Calculated properties

We ran r²SCAN on Zn on Ga's site next to a vacancy of O in β-Ga2O3 (space group C2/m) (charge +1, on the O site with 3 Ga at 1.84 to 1.94 Å and the Ga site with 4 O at 1.84 to 1.87 Å, atom: Zn with 3 O at 1.84 to 1.86 Å, part of the defect) and found that its Bader charge of Zn (ground state) is 1.26 e.

We ran LDA on PBEsol geometries on palladium atoms randomly occupying ruthenium lattice sites in ruthenium metal (Ru) (space group P63/mmc) (12.0 defects per 100 lattice sites) and found that its density of states at the Fermi level is 0.84 states/(eV atom).

When the gas-phase formation of Hf(NH2)4 and HCl from Hf(NH2)3Cl and NH3 by protonolysis is calculated with PBE0-D3(BJ)//ωB97X-D3(BJ) (remark: the same calculation in ωB97M-V missed its lab check on transition metals' reaction enthalpies), the reaction enthalpy at 298 K is 113.0 kJ/mol.

When interfacial Y in the Cu(111)/bcc-Ta(110) coincidence-lattice supercell (solute coverage 1 atom per 0.78 nm², 14:10 coincidence cell, 10.2° rotation, Ta strained 3.1% and -2.7%) is calculated with r²SCAN (remark: not checked against measurements; an idealized interface, with no sites tried inside the Ta; the conductor would break within itself first), the free-surface segregation energy from a substitutional site in bulk Cu (negative if bound) (solute on the Cu fracture surface) is -1.71 eV.

We ran HSE on Se site substituted by CH in free-standing 2D 1T-SnSe2 (remark: a lower bound, as the guest's own compounds aren't counted; not checked against measurements) and found that its formation energy when neutral (Sn-rich, with C from graphite and H from H2 gas) is 2.84 eV and its formation energy when neutral (Se-rich, with C from graphite and H from H2 gas) is 3.45 eV.

We ran r2SCAN+rVV10 on the etch step (*Ge)GeH2Cl → *GeCl + GeH2(g) (GeH2 leaving) on Ge(111):H (1 H per top Ge) (A_cell = 1.25 nm²) and found that its change in the cell's outward dipole (after the step, with any gaseous product gone, from the surface before the step) is -0.04 e Å.

We ran rev-vdW-DF2 on the reaction Rh(hfac)(CO)2* → Rh(CO)2* + hfac* on Rh(111) precovered with 0.6 hfac per nm² (1.57 nm² cell, hfac: hexafluoroacetylacetonate) (remark: this method missed its lab check on clean surfaces' barriers; the saddle is mainly another motion than the bond's breaking) and found that its activation barrier from the adsorbed reactant is 0.83 eV, its energy of the transition state relative to the gas-phase reactant is -2.41 eV and its energy of the transition state less that on the clean surface, both relative to the gas is 0.11 eV.

We ran r2SCAN+rVV10 on a t-ZrO2 (101) slab in vacuum (P42/nmc, 6 cation layers) (indexed on a 3.6 × 3.6 × 5.2 Å cell, with 2 H2O taken up on each face, doped with 1 Si for Zr per 45 Å² cell, dopants in the outermost cation layer) (remark: not checked against measurements) and found that its solution energy (taking up α-cristobalite and giving off monoclinic ZrO2) is 0.348 eV per Si.

We ran RPBE//rev-vdW-DF2 on the reaction RhCl(CO)2* + Al* → Rh(CO)2* + AlCl* on Al/Rh-terminated RhAl(110) precovered with 15.8 Al per nm² (slab cell with a surface area of 1.01 nm²) (remark: the surface itself rearranges; a bond is so stretched that an adsorbate may be little more than its pieces; an adsorbed state may be short-lived; it may split as it lands; no saddle, as the path falls straight to the products; the top lies below the separated reactants or products) and found that its energy of the proposed path's top above the separately adsorbed reactants is -0.15 eV.

When one carbon atom introduced into the amorphous Ti47N33O20 structure (one periodic cell, energetically preferred site, d(Ti) = 2.07, 2.21, 2.26, 2.27, 2.31, 2.62 Å) is calculated with r²SCAN (remark: a most stable site has a host atom moved to another place, and a lower one may have been missed; a learned potential made the glass), the vibrational frequency of C in the fixed host (lowest of three modes) is 365 cm⁻¹, the vibrational frequency of C in the fixed host (middle of three modes) is 433 cm⁻¹ and the vibrational frequency of C in the fixed host (highest of three modes) is 586 cm⁻¹.

We ran r2SCAN on r2SCAN+rVV10 geometries on a surface O atom (bonded to 3 La, and to Mo of the adsorbate; 0.3 Å below the adsorbate-free surface's top heavy atom) beside intact adsorbed MoF6 on (0001)-oriented hexagonal La2O3 with a hydroxylated surface carrying 10.0 OH sites per nm² (surface concentration Γ = 0.83 nm⁻²) (remark: one of several forms of this termination; the surface is metastable, as it has a lower form; a bond of the surface opens; a little less sure, as it converged slowly) and found that its Bader charge of O (with the core hole, counting its charge) is -0.66 e.

We ran B3LYP-D4/C-PCM on the first transition state in the aqueous cleavage of the Si-O bond of Si(CH2CH2CF3)(OH)2-OSiH3 (a cluster model of a low-k film or a silane's monolayer) by HF (3 further explicit waters, etchant at 1 mol/L, associative path; at this point: Si-F forms and H transfer) and found that its Si-O distance (bond to the leaving group) is 1.688 Å, its magnitude of the imaginary frequency is 154 cm-1, its Si-F distance (forming bond) is 2.168 Å and its angle between the forming bond and the bond to the leaving group is 175 degrees.

When the aqueous cleavage of the Si-N bond of Si(NH2)2(OH)-NHSiH3 (a cluster model of silicon nitride) by HF (4 further explicit waters, etchant at 1 mol/L, associative path) is calculated with ωB97M-V/SMD//B3LYP-D4 (remark: this method missed its lab check), the Gibbs energy of the reactant complex relative to the separated reactants (25 °C) is -1.7 kJ/mol, the Gibbs energy of the first transition state relative to the separated reactants (Si-F forms, 25 °C) is 7.2 kJ/mol, the Gibbs energy of the first intermediate relative to the separated reactants (adduct, 25 °C) is -44.0 kJ/mol, the Gibbs energy of the second transition state relative to the separated reactants (H transfer, 25 °C) is 12.5 kJ/mol, the Gibbs energy of the second intermediate relative to the separated reactants (adduct, 25 °C) is 8.8 kJ/mol and the Gibbs energy of the third transition state relative to the separated reactants (2 H transfers, 25 °C) is 13.0 kJ/mol.

We ran CCSD(T)//ωB97X-D3(BJ) on dissociative ionization of gaseous CHF2CF2CHF2 to CHF2CF2⁺ + CHF2 + 2e⁻ by electron impact (parent molecule: 1,1,2,2,3,3-hexafluoropropane) and found that its thermochemical threshold energy at 0 K is 12.91 eV.

We ran r2SCAN on r2SCAN+rVV10 geometries on Cl-substituted γ-InSe (R3m, 2% Cl on the Se site, 3.4×10²⁰ cm⁻³) (bulk layered crystal, periodic array of neutral dopants, site bound to 3 In within the top half of its layer (z axis), at the pristine r2SCAN+rVV10 lattice, spin-orbit coupling not included) (remark: not checked against measurements) and found that its dopant scattering potential for electrons (rms matrix element times cell volume, between states 0.76 Å⁻¹ apart and 0.73 eV from the band edge) is 100 eV Å³.

We ran r²SCAN on an In atom (bonded to 5 O; 3.78 Å from the defect) at an O vacancy holding one H (charge -1; as H on metal; the missing O was bonded to 1 In and 2 Ga; nearest metals Ga at 1.7 Å, Ga at 1.8 Å, In at 2.4 Å, Zn at 2.8 Å and Zn at 3.2 Å) in amorphous InGaZnO4 (remark: such values missed their lab check, which had only other elements; a learned potential made the glass; metals trap two of the electrons, and in HSE06 such forms are almost never as stable as charge +1) and found that its quadrupole coupling C_Q of ¹¹⁵In is 220 MHz and its field-gradient asymmetry η is 0.83.

When the product complex for the gas-phase abstraction reaction Hf(CH3O)4 + NH2 → Hf(CH3O)3(HCHO) + NH3 (spin-1/2 state) is calculated with ωB97M-V//ωB97X-D3(BJ) (remark: not checked against measurements), the enthalpy at 298 K relative to the separated reactants is -123.8 kJ/mol.

We ran HSE06 on r2SCAN geometries on N-substituted ZnSe (F-43m, 3.12% N occupancy on the Se site, 6.9×10²⁰ cm⁻³) (periodically repeated neutral dopants, lattice constants fixed at the undoped r2SCAN values, no SOC) (remark: not checked against measurements) and found that its dopant scattering potential for holes (rms matrix element times cell volume, between states 0.55 Å⁻¹ apart and 0.19 eV from the band edge) is 46 eV Å³.

We ran r2SCAN ΔSCF on r2SCAN+rVV10 geometries on a C atom (bonded to 3 F and C; one of 2 alike) of intact adsorbed hexafluoroacetylacetone (enol) on pristine TiN (100) facet (surface concentration Γ = 0.86 nm⁻²) (remark: not checked against measurements; at best metastable, as a reacted form is lower) and found that its core-level C 1s binding-energy shift (relative to C bonded to 3 F and C in gaseous Hhfac, a mean over 2 such atoms, after adding the adsorbate-free surface's work function) is -4.01 eV, its initial-state part of the C 1s shift (relative to C bonded to 3 F and C in gaseous Hhfac, a mean over 2 such atoms, after adding the adsorbate-free surface's work function) is -1.93 eV and its final-state (screening) part of the C 1s shift (relative to C bonded to 3 F and C in gaseous Hhfac, a mean over 2 such atoms, after adding the adsorbate-free surface's work function) is -2.08 eV.

When Sc-doped ZnO (P63mc, 1.39% of Zn sites substituted, 5.9×10²⁰ cm⁻³) (periodically repeated neutral dopants, lattice constants fixed at the undoped r2SCAN values, no SOC) is calculated with r²SCAN (remark: the same calculation in HSE06 missed its lab check), the optical effective mass along c (undoped host with as many electrons in rigid bands) is 0.385 m_e and the optical effective mass perpendicular to c (undoped host with as many electrons in rigid bands) is 0.401 m_e.

When the wet-etch step in which aqueous HF2⁻ breaks the Ge-O bond of the GeO2 cluster model Ge(OGeH3)(OH)2-OGeH3 (3 additional explicit water molecules, 1 M etchant, associative mechanism) is calculated with LC-ωPBE-D3(BJ)/SMD//B3LYP-D4 (remark: this method missed its lab check; the change with temperature is unreliable), the log10 of the Eyring rate per bond in s⁻¹ (80 °C, 1 mol/L of etchant) is 5.3.

When the H-Cl pair (H_i–Cl_Te) in zinc-blende ZnTe (charge 0, C2v symmetry, local vibrational mode: the highest of 4, an asymmetric Zn-H-Zn stretch) is calculated with r²SCAN (remark: rough, as the stretch pulls hard on its neighbours), the isotope shift of the harmonic wavenumber (D in place of the defect's H) is -430.5 cm-1 and the harmonic H/D wavenumber ratio (D in place of the defect's H) is 1.410.

When the band of the antisymmetric deformation of CH3 bonded to N (mixed with the antisymmetric deformation of CH3 bonded to C; scissor of CH2 bonded to C and N; 5 modes per cell) at the reacting site before the step O-H* + (O)2Hf(NEtMe)2* → (O)3Hf(NEtMe)* + HNEtMe (earlier: Hf(NEtMe)4 binds at O-H and loses NEtMe as HNEtMe, then the grafted group loses NEtMe as HNEtMe to another O-H) on a-SiO2 terminated by OH at an areal density of 4.1 nm⁻² (1.5 nm² per periodic cell) is calculated with GGA-PBEsol (remark: not checked against measurements; one small patch, and a learned potential made the glass; rough, from few k-points), the infrared intensity (per cell, summed over both in-plane directions) is 59 km/mol.

We ran rev-vdW-DF2//r2SCAN+rVV10 on the ligand transfer F* + B(CH3)3 → CH3* + BF(CH3)2, which hands CH3 to a top Ga atom (originally bonded to 5 F) on five-coordinate site of GaF3(01-12) (2.01 nm² slab cell) (remark: not checked against measurements) and found that its adsorption energy before reaction (negative if bound) is -0.59 eV, its reaction energy (from the separated reactants to the separated products) is -0.17 eV, its reaction energy (from the separated reactants to the adsorbed products, before desorption) is -1.07 eV and its desorption energy of the gaseous product is 0.90 eV.